DFT results

formula & symmetry & theory & remark & result \\
\hline
NdPaN2Se & No. 107 & HSE06 hybrid DFT & 4f levels left out & calculated band gap 2.44 eV \\
AuSnSbTe3 & No. 11 & r2SCAN + spin-orbit coupling & - & valence spin splitting 0.00 meV; valence spin splitting coefficient α 0.00 eV Å; conduction spin splitting 0.00 meV; conduction spin splitting coefficient α 0.00 eV Å \\
MgHg4Te5 & No. 156 & r2SCAN+rVV10 & - & states at the Fermi level per eV per atom of its element (Hg 5d) 0.001; states at the Fermi level per eV per atom of its element (Te 5s) 0.00; states at the Fermi level per eV per atom of its element (Te 5p) 0.007 \\
C12HNF10 & No. 5 & r2SCAN+rVV10 & - & electron density of states mass 0.64 m_e; effective density of conduction states at 300 K 1.3e+19 per cm³; distance to the next conduction band 0.54 eV; hole mass 14 m_e; hole density of states mass 8.2 m_e; effective density of valence states at 300 K 5.9e+20 per cm³ \\
Ti2V2Co & No. 139 & r2SCAN meta-GGA & - & resistivity times mean free path along worst axis 41.6 ×10⁻¹⁶ Ω m² \\
ZnNi3O7 & No. 148 & r2SCAN + spin-orbit coupling & - & valence spin splitting 0.00 meV; valence spin splitting coefficient α 0.00 eV Å; conduction spin splitting 0.00 meV; conduction spin splitting coefficient α 0.00 eV Å \\
C7H7N5O2S & No. 2 & r2SCAN+rVV10 & - & shear modulus 6.9 GPa; Young's modulus 17.5 GPa; Poisson ratio 0.27; density 1.66 g/cm³; hydrostatic bulk modulus 12.4 GPa; universal anisotropy index 3.7 \\
Rb3VO(CO3)(O2)2 & No. 8 & r2SCAN meta-GGA & - & field gradient Vzz (V) 4.85 ×10²¹ V/m²; field gradient's asymmetry (V) 0.52; quadrupole coupling size (V) 6.10 MHz; highest NQR line (V) 1.27 MHz; field gradient Vzz (C) 2.84 ×10²¹ V/m²; field gradient's asymmetry (C) 0.43 \\
TlInCl2 & Amm2 & r2SCAN+rVV10 & - & field gradient Vzz (Tl) 6.85 ×10²¹ V/m²; field gradient's asymmetry (Tl) 0.11; field gradient Vzz (In) -9.47 ×10²¹ V/m²; field gradient's asymmetry (In) 0.19; quadrupole coupling size (In) 177 MHz; highest NQR line (In) 29.4 MHz \\
Ti10BSb6 & P-31m & r2SCAN meta-GGA & - & volume 17.7 Å³/atom \\
Mn2Fe2Ru & C2/m & r2SCAN meta-GGA & - & nearest neighbours (Fe–Fe) 2.41 Å; nearest neighbours (Fe–Ru) 2.56 Å; nearest neighbours (Mn–Mn) 2.56 Å; nearest neighbours (Mn–Fe) 2.57 Å \\
LiAuF2 & No. 166 & r2SCAN shifted to the HSE06 gap + spin-orbit coupling & - & calculated onset above band gap 1.16 eV; onset of direct absorption at 10 per μm 3.25 eV; direct absorption at 589 nm 0.00 per μm; efficiency of an ideal solar cell 0.5 μm thick by direct absorption 1.5 % \\